## HfTiNiSi2 [I-4m2], (100) surface, 9.5 Å film
r2SCAN meta-GGA results
surface energy γ: 1.7 J/m2

## C4 Nb3 Ta3 W2 [No. 156], neutral C vacancy (V(C)) (next to 6 Ta), pure-element reservoirs, 48-atom supercell
MACE-MPA-0 (machine-learned potential) results
ΔEf: 2.6 eV

## B1 scandium monoselenide, B substituting for Se (B(Se)), sublattice concentration 1/16
DFT-LDA results
density of states within about 0.4 eV of the Fermi energy: 0.609 states/eV per atom

## Co4 Ta1 W1 (10-10) surface [No. 186], thickness t = 8.1 Å
DFT (PBEsol) results
density of states within about 0.2 eV of the Fermi energy: 1.444 states/eV per atom

## Cu2 S3 Si1 [No. 43]
HSE06 hybrid DFT results
unit-cell edge length a: 7.442 Å
b: 22.45 Å
c: 10.24 Å
density: 3.901 g/cc
mean nearest-neighbour distance: 2.178 Å
smallest interatomic separation: 2.082 Å
observed: Cu2 S3 Si1 (wurtzite, P63mc): density 3.81 g/cm³ (high-temperature modification)

## dilithium oxide (001) surface [No. 136], thickness t = 9.2 Å
DFT-LDA results
remark: doubtful: it includes the strain energy of another functional's geometry
surface energy γ: 1.3 J/m2

## Cs2NH5 [Cm], neutral H vacancy (site 1 of 4), 32-atom cell
RS-DDH results
theoretical width of the largest electronic gap close to EF: 2.768 eV
theoretical occupied-unoccupied gap: 2.098 eV
total spin moment ms of the cell: 1 Bohr magnetons
maximum local spin moment: 0.028 Bohr magnetons

## W4ReMo3Sn4 [Amm2]
HSE06 hybrid DFT results
theoretical bandgap energy: 0.0 eV

## Al1 Bi1 O3 (001) surface [No. 54], thickness t = 9.8 Å
DFT (PBEsol) results
surface energy γ: 1.5 J/m2

## Ba2 Sb4 Sn2 Sr1 (010) surface [No. 12], thickness t = 8.0 Å
r2SCAN+rVV10 results
density of states within about 0.2 eV of the Fermi energy: 0.235 states/eV per atom

## NbNi9Si2 [P4/mmm], Ge substituting for Si, 1 in 8
r2SCAN+SOC results
density of states within about 0.4 eV of the Fermi energy: 0.504 states/eV per atom

## ZnO2 [Pa-3], (110) surface, 6.9 Å film
mTASK results
electron affinity χ: 2.3 eV

## Ag3 Ca2 Mg1 (10-10) surface [No. 164], thickness t = 13.0 Å
HSE06 hybrid DFT results
remark: doubtful
density of states within about 0.2 eV of the Fermi energy: 0.503 states/eV per atom

## Au3 In3 Sn1 [No. 148]
HSE06 hybrid DFT results
density of states within about 0.4 eV of the Fermi energy: 0.343 states/eV per atom

## Sc6O3N2 [C2/m]
DFT (PBEsol) results
incompressibility: 168 GPa

## Ba1 S4 Se2 Ta2 [No. 8]
optB88-vdW results
remark: doubtful: it includes the strain energy of another functional's geometry
BaTa2S6–BaTa2Se6 mixing energy (C2/m endmembers as reference): -15.71 meV per atom

## HfW3Pd4Si4 [Pm]
r2SCAN meta-GGA results
density of states within about 0.4 eV of the Fermi energy: 0.432 states/eV per atom

## C2 Mo1 Si1 Ti2 [No. 156], neutral antisite Mo on the Ti sublattice (Mo(Ti)) (site 3 of 4), pure-element reservoirs, 48-atom supercell
PET-OMat-S (machine-learned potential) results
ΔEf: 1.4 eV

## Heusler Co2FeSi, W substituting for Si (W(Si)), sublattice concentration 1/8
DFT (PBEsol) results
density of states within about 0.4 eV of the Fermi energy: 0.924 states/eV per atom
spin polarisation of the electronic states near the Fermi level: -59.39 %
total spin moment ms of the cell: 39.15 Bohr magnetons
maximum local spin moment: 2.697 Bohr magnetons

## O7 Sb2 Te2 [No. 12]
G0W0+BSE results
binding energy Eb of the lowest-energy direct exciton: 0.535 eV
refractive index n at 589 nm with electron-hole interaction: 2.170

## LiBeAs [P63mc], (11-20) surface, 5.8 Å film
DFT (PBEsol) results
surface energy γ: 1.0 J/m2

## Fe4 Hf1 Mg1 [No. 216], neutral Hf vacancy (V(Hf)), 24-atom host supercell
TM results
density of states within about 0.4 eV of the Fermi energy: 0.950 states/eV per atom
spin polarisation of the electronic states near the Fermi level: -12.69 %
total spin moment ms of the cell: 27.49 Bohr magnetons
maximum local spin moment: 1.866 Bohr magnetons

## SrMgPd4Sn2 [R-3m], (11-20) surface, 4.5 Å film
MACE-MPA-0 (machine-learned potential) results
surface energy γ: 0.8 J/m2

## alpha-TiPt, Zr substituting for Ti (Zr(Ti)), with 25% zirconium
DFT-LDA results
density of states within about 0.4 eV of the Fermi energy: 0.993 states/eV per atom